DFT results

compound, space group, system, theory, remark, result
Nb3CrAl2C2, P3m1, "neutral Al-on-Nb antisite (site 3 of 3), 32-atom cell", HSE12, -, density of states within about 0.4 eV of the Fermi level 0.253 states/eV per atom
Ti6C5O, "C2/m, No. 12", "neutral vacant Ti site (site 2 of 2), 36-atom simulation cell", r2SCAN meta-GGA, -, density of states within about 0.4 eV of the Fermi level 0.208 states/eV per atom
Hf3Ge2, "P4/mbm, No. 127", "Co substituting for Hf (6-fold site), doped with 8.33% cobalt", r2SCAN+SOC, -, density of states within about 0.4 eV of the Fermi level 0.582 states/eV per atom
Pd3As, P1, "P substituting for As, 1 in 8", r2SCAN-L, -, density of states within about 0.4 eV of the Fermi level 0.443 states/eV per atom
Nb2WB6, R-3m, -, r2SCAN meta-GGA, -, density of states within about 0.4 eV of the Fermi level 0.364 states/eV per atom; energy of mixing from NbB2 and WB2 in the P6/mmm structure -7.318 meV/atom
Ca6RhPt, P-31c, "neutral Pt-on-Rh antisite, 32-atom cell", r2SCAN meta-GGA, -, density of states within about 0.4 eV of the Fermi level 0.548 states/eV per atom
V7Ir, "I4/mmm, No. 139", "Mn substituting for vanadium (site 2 of 3), substitution level 1/28", r2SCAN meta-GGA, -, density of states within about 0.4 eV of the Fermi level 0.878 states/eV per atom
Ni6In2BiSb, "P-6m2, No. 187", "neutral vacant Ni site (next to 2 In, 6 Ni and 3 Sb), 30-atom simulation cell", DFT (PBEsol), -, density of states within about 0.4 eV of the Fermi level 0.616 states/eV per atom
α-Ti3C2Si, -, "Zr substituting for Ti (3-fold site), substitution level 1/24", DFT (PBEsol), -, density of states within about 0.4 eV of the Fermi level 0.300 states/eV per atom
Ta2WMoSe8, "P3m1, No. 156", "I substituting for Se (site 1 of 8), substitution level 1/24", MS1, -, density of states within about 0.4 eV of the Fermi level 0.329 states/eV per atom
Ir4InSe8, "I-4m2, No. 119", "neutral In-on-Se antisite defect (3-fold site), 26-atom simulation cell", HSE06 hybrid DFT, -, density of states within about 0.4 eV of the Fermi level 0.139 states/eV per atom
Ca6AlFeO2, "Fm-3m, No. 225", -, r2SCAN meta-GGA, -, density of states within about 0.4 eV of the Fermi level 0.887 states/eV per atom; spin polarisation near the Fermi level -40.69 %; largest spin moment on one atom 2.888 μB; energy of mixing from Ca3AlO and Ca3FeO in the Pm-3m structure 10.60 meV/atom
ordered Ta0.4375Nb0.5625, "Pm-3m, No. 221", "neutral vacant Ta site (site 3 of 3), 32-atom simulation cell", r2SCAN meta-GGA, -, density of states within about 0.4 eV of the Fermi level 1.154 states/eV per atom
TiSnTaS6, "Cm, No. 8", -, r2SCAN+D3(BJ), -, density of states within about 0.4 eV of the Fermi level 0.324 states/eV per atom
TiNbSi, "P31m, No. 157", -, r2SCAN meta-GGA, -, density of states within about 0.4 eV of the Fermi level 0.748 states/eV per atom
HfMnInS3, Cmcm, -, DFT (PBEsol), not the ground state, density of states within about 0.4 eV of the Fermi level 0.445 states/eV per atom; spin polarisation near the Fermi level -48.71 %; largest spin moment on one atom 3.164 μB
Be12Pd, I4/mmm, "neutral Pd vacancy, 52-atom cell", r2SCAN meta-GGA, -, density of states within about 0.4 eV of the Fermi level 0.171 states/eV per atom
Ti2RuPt5, Pbam, "neutral Ti-on-Ru antisite, 32-atom cell", BEEF-vdW, -, density of states within about 0.4 eV of the Fermi level 0.595 states/eV per atom
Ca2PtNiN, "P4/mmm, No. 123", "Pb substituting for Pt, substitution level 1/6", rev-vdW-DF2, -, density of states within about 0.4 eV of the Fermi level 0.480 states/eV per atom
V2Ni9Ge, "P4/mmm, No. 123", "neutral vacant vanadium site, 48-atom simulation cell", DFT (PBEsol), -, density of states within about 0.4 eV of the Fermi level 0.882 states/eV per atom; net spin moment of the cell 0.000 μB; largest spin moment on one atom 0.000 μB
BaNi4Au8, "I4/mmm, No. 139", -, DFT (PBEsol), doubtful: it relaxed to a cell whose proportions differ from the given one's by over 8%, density of states within about 0.4 eV of the Fermi level 0.790 states/eV per atom
Sc5SbTe4, I4/m, "S substituting for Te, 1 in 12", DFT (PBEsol), -, density of states within about 0.4 eV of the Fermi level 0.603 states/eV per atom
HfPtNiZn, "I-4m2, No. 119", -, SG4, -, density of states within about 0.4 eV of the Fermi level 0.478 states/eV per atom
HfZr2In, "P4/mmm, No. 123", -, vdW-DF-cx, -, density of states within about 0.4 eV of the Fermi level 0.916 states/eV per atom
Ca3YAu4, "Im-3m, No. 229", "neutral O at an interstitial site, 32-atom simulation cell", BEEF-vdW, -, density of states within about 0.4 eV of the Fermi level 0.598 states/eV per atom
FeCu2Al4, I4/mmm, "Co substituting for Cu, 25% Co", DFT-LDA, -, density of states within about 0.4 eV of the Fermi level 0.594 states/eV per atom; net spin moment of the cell 0.000 μB; largest spin moment on one atom 0.000 μB; spin polarisation near the Fermi level -3.97 %
Pd9Ni2Au, "P4/mmm, No. 123", "neutral vacant Au site, 48-atom simulation cell", DFT (PBEsol), -, density of states within about 0.4 eV of the Fermi level 1.513 states/eV per atom; spin polarisation near the Fermi level -33.18 %; net spin moment of the cell 14.02 μB; largest spin moment on one atom 0.875 μB
ZrNbRuC, "P-6m2, No. 187", "Ti substituting for Nb, substitution level 1/8", r2SCAN meta-GGA, -, density of states within about 0.4 eV of the Fermi level 0.581 states/eV per atom
Ca2Zn3GaGe4, C222, "Hg substituting for Zn (4-fold site), 1 in 9", HSE06 hybrid DFT, -, density of states within about 0.4 eV of the Fermi level 0.180 states/eV per atom
Y2ZnIn, "Fm-3m, No. 225", -, MVS, -, density of states within about 0.4 eV of the Fermi level 0.537 states/eV per atom
CaScAu4Al2, "R-3m, No. 166", -, DFT (PBEsol), -, density of states within about 0.4 eV of the Fermi level 0.395 states/eV per atom
Fe5Ni3B4, "Amm2, No. 38", "neutral vacant Fe site (site 1 of 4), 36-atom simulation cell", r2SCAN meta-GGA, -, density of states within about 0.4 eV of the Fermi level 0.523 states/eV per atom; spin polarisation near the Fermi level -46.95 %; net spin moment of the cell 35.95 μB; largest spin moment on one atom 2.696 μB